DFT results

AgIn3P2Se2 in P-4m2, Gd atom occupying an Ag lattice site, under the most favorable growth conditions for the defect by r²SCAN+rVV10 with HSE06 band edges (remark: further charges may be stable) => formation energy at the VBM for charge state +2 0.28 eV, formation energy at the VBM for charge state +1 1.18 eV, formation energy at the VBM for charge state 0 2.11 eV
Sr8AgIn2 in C2/m by DFT-r2SCAN => total DOS at the Fermi energy 0.52 per eV per atom, band-structure Sommerfeld coefficient γ_band 13.4 mJ/(mol K²)
β-GaS in P63/mmc by r²SCAN + SOC => intrinsic carrier concentration ni at T = 900 K 1e+15 cm⁻³
Mo2IrB2 in Immm by DFT-r2SCAN => EFG asymmetry parameter η at the Mo site 0.09, electric field gradient (EFG) Vzz at iridium nuclei -4.74 ×10²¹ V/m², EFG asymmetry parameter η at the Ir site 0.37
non-crystalline Bi2O3-Al2O3-HfO2 (31.7 mol% Bi2O3 and 27 mol% Al2O3, balance HfO2) by DFT-r2SCAN (remark: a learned potential made the glass) => static dielectric constant 21.831
CeCu2Zn3 in P6/mmm by DFT-r2SCAN => electric field gradient (EFG) Vzz at copper nuclei -2.73 ×10²¹ V/m², EFG asymmetry parameter η at the Cu site 0.05, Cu quadrupolar coupling constant CQ (absolute value) 14.5 MHz, highest-frequency Cu NQR line 7.26 MHz, electric field gradient (EFG) Vzz at zinc nuclei -3.35 ×10²¹ V/m², EFG asymmetry parameter η at the Zn site 0.31
Fe2Ni3 in C2/m by r²SCAN + SOC => magnetocrystalline anisotropy K 0.67 MJ/m³, magnetocrystalline anisotropy energy 0.046 meV per magnetic atom, magnetocrystalline anisotropy field μ₀H_A 1.0 T, κ (magnetic hardness) 0.55, theoretical maximum energy product 562 kJ/m³
YMn6Si6 in P6/mmm by r²SCAN + SOC => magnetocrystalline anisotropy K 0.25 MJ/m³, magnetocrystalline anisotropy energy 0.046 meV per magnetic atom
LuNiOsSi2 in I-4m2 by DFT-r2SCAN => electric field gradient (EFG) Vzz at osmium nuclei -7.09 ×10²¹ V/m², EFG asymmetry parameter η at the Os site 0.00, Os quadrupolar coupling constant CQ (absolute value) 147 MHz, highest-frequency Os NQR line 73.7 MHz
MgCd3Te4 in I-42m, interstitial Cd, under the most favorable growth conditions for the defect by r²SCAN+rVV10 with HSE06 band edges (remark: further charges may be stable) => formation energy at the VBM for charge state +2 -1.01 eV, formation energy at the VBM for charge state +1 0.56 eV, formation energy at the VBM for charge state 0 2.02 eV
ScFeRh4Ga2 in P4/mmm by r²SCAN + SOC => orbital contribution to the Fe magnetic moment with spins oriented along the c axis 0.067 Bohr magnetons, orbital contribution to the Rh magnetic moment with spins oriented along the c axis 0.015 Bohr magnetons, iron orbital moment m_orb for S ∥ a 0.053 Bohr magnetons, rhodium orbital moment m_orb for S ∥ a 0.013 Bohr magnetons
ordered inverse spinel Zn2TiO4, Al atom occupying a Ti lattice site, under the most favorable growth conditions for the defect by r²SCAN with HSE06 band edges => formation energy at the VBM for charge state 0 1.61 eV
amorphous Si57B23La20 oxide by r²SCAN+U with HSE06's shift (remark: a learned potential made the glass) => calculated Tauc bandgap Eg 6.646 eV, refractive index n at λ = 633 nm 1.621
Y3FeIn3Ge2 in P-62m by r²SCAN + SOC => orbital contribution to the Y magnetic moment with spins oriented along the c axis -0.006 Bohr magnetons, orbital contribution to the Fe magnetic moment with spins oriented along the c axis 0.065 Bohr magnetons
Ti2IrCu in P4/mmm, 193Ir Mössbauer spectrum by DFT-r2SCAN => quadrupole splitting (QS) at the Ir site 0.91 mm/s, electric field gradient (EFG) Vzz at iridium nuclei 5.93 ×10²¹ V/m², EFG asymmetry parameter η at the Ir site 0.00
CaAuP in P6_3/mmc by HSE06 + SOC => undoped electrical conductivity over relaxation time at 300 K 4.3 ×10¹⁸ per Ω m s, undoped electrical conductivity over relaxation time at 600 K 7.2 ×10¹⁸ per Ω m s, undoped electrical conductivity over relaxation time at 900 K 12 ×10¹⁸ per Ω m s
Sr3ScIrO6 in R-3c, 193Ir Mössbauer spectrum by DFT-r2SCAN => quadrupole splitting (QS) at the Ir site 0.71 mm/s, electric field gradient (EFG) Vzz at iridium nuclei 4.58 ×10²¹ V/m², EFG asymmetry parameter η at the Ir site 0.00
MgPtAuIn in P4mm by DFT-r2SCAN => electric field gradient (EFG) Vzz at platinum nuclei -1.94 ×10²¹ V/m², EFG asymmetry parameter η at the Pt site 0.00
tetragonal TaP(001) grown on tetragonal Ba2ZrS4(001) by r²SCAN+rVV10 (remark: this method failed a lab check: work of separation) => W_sep 0.50 J m⁻²
YAuO3 in Pbcm, 197Au Mössbauer spectrum by DFT-r2SCAN => quadrupole splitting (QS) at the Au site 2.26 mm/s, electric field gradient (EFG) Vzz at gold nuclei 21.3 ×10²¹ V/m², EFG asymmetry parameter η at the Au site 0.02
Ag6Au2Ga in C2/m by DFT-r2SCAN => electric field gradient (EFG) Vzz at gold nuclei -2.82 ×10²¹ V/m², EFG asymmetry parameter η at the Au site 0.12, Au quadrupolar coupling constant CQ (absolute value) 37.2 MHz, highest-frequency Au NQR line 18.7 MHz, electric field gradient (EFG) Vzz at gallium nuclei 3.98 ×10²¹ V/m²
BaAg2GeSeS3 in P1 by r²SCAN+rVV10 => single-axis rms displacement u_rms (Ag, 0 K) 0.055 angstrom, single-axis rms displacement u_rms (Ba, 0 K) 0.042 angstrom, single-axis rms displacement u_rms (Ge, 0 K) 0.042 angstrom, single-axis rms displacement u_rms (Se, 0 K) 0.045 angstrom, single-axis rms displacement u_rms (S, 0 K) 0.055 angstrom
Ca3Ge2P4 in P21/c by HSE06 + SOC => Seebeck coefficient α at 600 K without doping -155 μV/K
AuSO4 in Pbca, 197Au Mössbauer spectrum by r²SCAN+rVV10 => quadrupole splitting (QS) at the Au site 0.69 mm/s, electric field gradient (EFG) Vzz at gold nuclei 6.30 ×10²¹ V/m², EFG asymmetry parameter η at the Au site 0.42